Simulation summary

| crystal | case | method | remark | result |
|---|---|---|---|---|
| Ruddlesden-Popper form of Sr₂TiO₄ | biaxially strained (001) film, ε = 0%, space group I4/mmm | DFT-PBEsol | not checked against measurements | lowest zone-center optical phonon (28-atom cell, no LO-TO splitting) 69 cm-1; highest zone-center optical phonon (28-atom cell, no LO-TO splitting) 814 cm-1 |
| TiO₂ (rutile) | (111) film strained 25% of the way to the lattice of RuO2, space group Imma | DFT-PBEsol | not checked against measurements | lowest zone-center optical phonon (24-atom cell, no LO-TO splitting) 18 cm-1; highest zone-center optical phonon (24-atom cell, no LO-TO splitting) 801 cm-1 |
| Ga/P co-substituted rutile TiO₂ (1 Ga and 1 P per 8 f.u., each replacing one Ti) | most stable of the configurations tested, unstressed, P1 space group | DFT-PBEsol | not checked against measurements; functionals give different space groups | lowest zone-center optical phonon (24-atom cell, no LO-TO splitting) 56 cm-1; highest zone-center optical phonon (24-atom cell, no LO-TO splitting) 883 cm-1 |
| TiO₂ (rutile) | film orientation: (111), biaxial strain: +0.5%, SG: C2 | DFT-PBEsol | not checked against measurements; its symmetry isn't settled | lowest zone-center optical phonon (24-atom cell, no LO-TO splitting) 16 cm-1; highest zone-center optical phonon (24-atom cell, no LO-TO splitting) 789 cm-1 |
| perovskite SrTiO₃:Mg,Ta (1 Mg_Ti + 2 Ta_Ti per 4 f.u.) | most stable of the configurations tested, unstressed, P1 space group | DFT-PBEsol | not checked against measurements | lowest zone-center optical phonon (20-atom cell, no LO-TO splitting) 20 cm-1; highest zone-center optical phonon (20-atom cell, no LO-TO splitting) 833 cm-1 |
| perovskite CaTiO₃ with 1 Ca substituting for Ti and 1 O vacancy per 8 formula units | most stable of the configurations tested, unstressed, P1 space group | DFT-PBEsol | not checked against measurements | lowest zone-center optical phonon (39-atom cell, no LO-TO splitting) 58 cm-1; highest zone-center optical phonon (39-atom cell, no LO-TO splitting) 841 cm-1 |
| rutile TiO2 with 1 Zn for Ti and 2 Sb for Ti in 8 formula units | lowest arrangement found, stress-free, space group Imm2 | DFT-PBEsol | not checked against measurements; its symmetry isn't settled; one mode may be slightly unstable; a negative frequency is imaginary | lowest zone-center optical phonon (24-atom cell, no LO-TO splitting) -12 cm-1; highest zone-center optical phonon (24-atom cell, no LO-TO splitting) 794 cm-1 |
| Ba-substituted perovskite SrTiO₃ (3 Ba on Sr sites per 4 formula units) | lowest arrangement found, (001) film clamped to the lattice of SrVO3, space group P4mm | DFT-PBEsol | not checked against measurements; functionals give different forms of the perovskite cell; for one orientation of the dopants | lowest zone-center optical phonon (20-atom cell, no LO-TO splitting) 98 cm-1; highest zone-center optical phonon (20-atom cell, no LO-TO splitting) 832 cm-1 |